DFT results

DFT (PBEsol) predicts that MnCoNiZn (space group F-43m) has a bulk modulus of 196 GPa.